1. a-SiO2 with an OH site density of 4.1 sites/nm², dichlorobis(cyclopentadienyl)hafnium adsorbed on a full inhibitor layer of acetic acid (bound by AcOH + OH* → C2H3O2* + H2O; 3.4 per nm²), less one molecule per cell,, simulation cell cross-section 1.45 nm²: ωB97M-V//r2SCAN+rVV10 (remark: not checked against measurements; one patch of a glass that a learned potential made; the slab has a lower form) E_ads of the molecule (negative = bound) -1.07 eV
2. clean W(110) surface, Mo(C6H6)2 adsorbed on a full inhibitor layer of acetylacetone (enol) (bound by Hacac → C5H7O2* + ½ H2; 2.7 per nm²), less one molecule per cell,, simulation cell cross-section 1.48 nm²: rev-vdW-DF2//r2SCAN+rVV10 (remark: not checked against measurements; a structure isn't fully relaxed) E_ads of the molecule (negative = bound) -1.49 eV
3. bare TiN(100), WOCl4 adsorbed, 1.16 nm² cell: r2SCAN+rVV10 (remark: not checked against measurements) E_ads of the molecule (negative = bound) -5.09 eV
4. β-Si3N4(0001) with 6.0 OH and 6.0 NH per nm², bis(ethylcyclopentadienyl)ruthenium adsorbed on a full inhibitor layer of bis(dimethylamino)dimethylsilane (bound by SiMe2(NMe2)2 + H* → SiC4H12N* + C2H7N; 2.0 per nm²), 1.50 nm² cell: r2SCAN+rVV10 (remark: not checked against measurements; the slab has a lower form) E_ads of the molecule (negative = bound) -0.59 eV